compound & space group & case & method & remark & result \\
\hline
Si$_2$CN$_4$ (silicon carbodiimide nitride) & Aea2 & Cu$_{Si}$ & r2SCAN with HSE06 band edges & this method missed its lab check & highest stable charge 2 e \\
AlGaSb$_2$ & P-4m2 & Mn$_{i}$, atomically ordered alloy & HSE & a lower state may be missing; a further charge may be stable; this method missed its lab check & highest stable charge 2 e; lowest stable charge 0.00 e \\
rhombohedral yttrium oxyfluoride & R-3m & Cd$_{Y}$ & DD-RSH-CAM & a further charge may be stable; this method missed its lab check & highest stable charge 1 e \\
inverse spinel zinc orthostannate & P4$_1$22 & Pt$_{Sn}$ & DD-RSH-CAM & the carriers may be the host's own; a charge may not be stable & highest stable charge 2 e \\
Al$_3$GaP$_4$ & P-43m & C$_{P}$, atomically ordered alloy & r2SCAN with HSE06 band edges & this method missed its lab check & highest stable charge 0.00 e; lowest stable charge -1 e \\
ZrSiO4 & I41/amd & Cu on Si's site & HSE & this method missed its lab check & highest stable charge 1 e; lowest stable charge -3 e \\
orthorhombic PZO & - & Ag$_{i}$ & r2SCAN with HSE06 band edges & a lower state may be missing; a further charge may be stable; the carriers may be the host's own & highest stable charge 3 e; lowest stable charge -1 e \\
GaSb (gallium antimonide) & - & Bi$_{Ga}$ & r2SCAN+rVV10 with HSE06 band edges & a charge may not be stable & highest stable charge 2 e \\
InAl3P4 & P-43m & Re on Al's site, an ordered alloy & r2SCAN with HSE06 band edges & - & highest stable charge 2 e; lowest stable charge -1 e \\
orthorhombic antimony triselenide & Pnma & Si$_{i}$ & DD-RSH-CAM & a further charge may be stable; a lower state may be missing; this method missed its lab check & highest stable charge 4 e; lowest stable charge 0.00 e \\
baddeleyite (zirconium dioxide) & - & Co$_{Zr}$ & DD-RSH-CAM & a further charge may be stable; this method missed its lab check & highest stable charge 2 e \\
C-type scandia & - & Nb$_{Sc}$, at the 8a Wyckoff position with 6 O nearest neighbours, average distance 2.12 Å & r2SCAN with HSE06 band edges & - & highest stable charge 2 e; lowest stable charge -2 e \\
Al$_7$ScN$_8$ & Cm & Re$_{Al}$, ordered compound, not a random alloy, Wyckoff site 2a, 4 × N at d$_{avg}$ = 1.91 Å & HSE & a charge may not be stable; the carriers may be the host's own & highest stable charge 4 e \\
wurtzite CdSe & P63mc & vanadium (V, which isn't a vacancy) on Cd's site & DD-RSH-CAM & this method missed its lab check & highest stable charge 1 e; lowest stable charge 0.00 e \\
stibnite antimony sulfide & - & Si$_{Sb}$, Wyckoff position 4c, coordinated by 5 S at an average distance of 2.70 Å & DD-RSH-CAM & this method missed its lab check & highest stable charge 1 e; lowest stable charge -1 e \\
MgZn3Se4 & P-43m & Na on Zn's site, an ordered alloy & HSE & a lower state may be missing; a charge may not be stable; a further charge may be stable; not checked against measurements & highest stable charge 1 e \\